{"formula": "Hg3ZnSeTe3", "sg": "Pmm2, No. 25", "case": "(001) in-plane biaxial strain of +2.4%, no out-of-plane cell relaxation", "xc": "Stillinger-Weber (force field)", "minimum optical phonon frequency ω_min at the Γ point (imaginary modes negative) [cm⁻¹]": 40.86}
{"formula": "AgScZr2", "sg": "Pmm2, No. 25", "case": "at the lattice parameters of MgScZr2", "xc": "DFT (r2SCAN)", "density of states within about 0.2 eV of the Fermi energy [states/eV per atom]": 1.303, "mean carrier speed at the Fermi energy [10⁵ m/s]": 2.218, "directionally averaged bare plasma frequency [eV]": 3.320, "directionally averaged resistivity–mean free path product [10⁻¹⁶ Ω m²]": 13.04}